Computed values

According to PBEsol + Boltzmann transport with a constant relaxation time, Al2ILa2 [P63/mmc] (structure optimized with r2SCAN) (remark: the same calculation in r2SCAN missed its lab check on Hall coefficients for a constant mean free path; without dispersion, so weakly bound layers or chains may lie too far apart; the mean Hall coefficient's sign depends on the scattering that is assumed; so anisotropic that a polycrystal's value can lie far from the mean) has a low-field ordinary Hall constant at 295 K for a field applied along the a direction (positive if hole-like) of -0.046 ×10⁻¹⁰ m³/C, a low-field ordinary R_H (295 K, H ∥ c) of -2.69 ×10⁻¹⁰ m³/C and a directionally averaged low-field Hall coefficient R_0 at T = 295 K of -0.926 ×10⁻¹⁰ m³/C.
At the r²SCAN with spin–orbit coupling + Boltzmann transport with a constant mean free path level, Al5Ge5V2 [Cmcm] (crystal structure from r2SCAN, cell edges a, c, b in order of increasing length) (remark: the same calculation in r2SCAN missed its lab check; the mean Hall coefficient's sign depends on the scattering that is assumed) shows a low-field ordinary Hall constant at 295 K for a field applied along the a direction (positive if hole-like) of 0.958 ×10⁻¹⁰ m³/C, a low-field ordinary Hall constant at 295 K for a field applied along the b direction (positive if hole-like) of -4.56 ×10⁻¹⁰ m³/C, a low-field ordinary R_H (295 K, H ∥ c) of 2.01 ×10⁻¹⁰ m³/C and a directionally averaged low-field Hall coefficient R_0 at T = 295 K of -0.530 ×10⁻¹⁰ m³/C.
According to HSE06 + Boltzmann transport with a constant relaxation time, B6Ni12Y [R-3m] (structure optimized with r2SCAN) (remark: the same calculation in r2SCAN missed its lab check on Hall coefficients for a constant mean free path) has a low-field ordinary Hall constant at 295 K for a field applied along the a direction (positive if hole-like) of -0.184 ×10⁻¹⁰ m³/C, a low-field ordinary R_H (295 K, H ∥ c) of 0.735 ×10⁻¹⁰ m³/C and a directionally averaged low-field Hall coefficient R_0 at T = 295 K of 0.122 ×10⁻¹⁰ m³/C.
According to r²SCAN + Boltzmann transport with a constant mean free path, BaIn2 [Imma] (crystal structure from r²SCAN, cell edges a, b, c in order of increasing length) (remark: this method missed its lab check; the bands' parts of the mean Hall coefficient nearly cancel, so unequal scattering could change even its sign) has a low-field ordinary Hall constant at 295 K for a field applied along the a direction (positive if hole-like) of 9.10 ×10⁻¹⁰ m³/C, a low-field ordinary Hall constant at 295 K for a field applied along the b direction (positive if hole-like) of 15.5 ×10⁻¹⁰ m³/C, a low-field ordinary R_H (295 K, H ∥ c) of 4.06 ×10⁻¹⁰ m³/C and a directionally averaged low-field Hall coefficient R_0 at T = 295 K of 9.55 ×10⁻¹⁰ m³/C.
At the HSE06 + Boltzmann transport with a constant relaxation time level, In4Rh2Zr5 [Pbam] (r2SCAN-optimized geometry with lattice parameters c < a < b) (remark: the same calculation in r2SCAN missed its lab check on Hall coefficients for a constant mean free path; so anisotropic that a polycrystal's value can lie far from the mean) shows a low-field ordinary Hall constant at 295 K for a field applied along the a direction (positive if hole-like) of -6.55 ×10⁻¹⁰ m³/C, a low-field ordinary Hall constant at 295 K for a field applied along the b direction (positive if hole-like) of -3.54 ×10⁻¹⁰ m³/C, a low-field ordinary R_H (295 K, H ∥ c) of -35.5 ×10⁻¹⁰ m³/C and a directionally averaged low-field Hall coefficient R_0 at T = 295 K of -15.2 ×10⁻¹⁰ m³/C.
At the LAK + Boltzmann transport with a constant mean free path level, CGaSc3 [Pm-3m] (structure optimized with r2SCAN) (remark: the same calculation in r2SCAN missed its lab check; its Fermi surface is small, so slight doping could change this greatly) shows an ordinary low-field Hall coefficient R_H at 295 K (negative for electrons) of -130 ×10⁻¹⁰ m³/C.
At the LAK + Boltzmann transport with a constant mean free path level, C14 Al2Hf (structure optimized with r2SCAN) (remark: the same calculation in r2SCAN missed its lab check; a component's sign depends on the scattering that is assumed) shows a low-field ordinary Hall constant at 295 K for a field applied along the a direction (positive if hole-like) of 5.11 ×10⁻¹⁰ m³/C, a low-field ordinary R_H (295 K, H ∥ c) of 0.039 ×10⁻¹⁰ m³/C and a directionally averaged low-field Hall coefficient R_0 at T = 295 K of 3.42 ×10⁻¹⁰ m³/C.
At the r²SCAN with spin–orbit coupling + Boltzmann transport with a constant relaxation time level, CaGe [Cmcm] (r2SCAN structure, axes c < a < b) (remark: the same calculation in r2SCAN missed its lab check on Hall coefficients for a constant mean free path; the mean Hall coefficient's sign depends on the scattering that is assumed; so anisotropic that a polycrystal's value can lie far from the mean) shows a low-field ordinary Hall constant at 295 K for a field applied along the a direction (positive if hole-like) of -5.18 ×10⁻¹⁰ m³/C, a low-field ordinary Hall constant at 295 K for a field applied along the b direction (positive if hole-like) of 11.0 ×10⁻¹⁰ m³/C, a low-field ordinary R_H (295 K, H ∥ c) of 2.81 ×10⁻¹⁰ m³/C and a directionally averaged low-field Hall coefficient R_0 at T = 295 K of 2.89 ×10⁻¹⁰ m³/C.